Simulation summary

(0001) BiSbTe3 surface (R3m, #160) / r2SCAN+rVV10 / semilocal electron affinity: 4.19 eV / semilocal ionisation energy: 4.48 eV